DFT results

At the r2SCAN+rVV10//rev-vdW-DF2 level, CNH(ads) → NH(ads) + C(ads) on Al-terminated Al3Ta(110) (remark: the same calculation in rev-vdW-DF2 missed its lab check) shows a forward barrier Ea,fwd, referenced to the adsorbed reactant of 0.82 eV.
At the r²SCAN level, ytterbium-doped GaN, rocksalt phase, doping level 25% of cation sites (stress-free, one quasi-random Ga36Yb12N48 cell) (remark: not checked against measurements) shows a lattice constant a of 4.427 Å.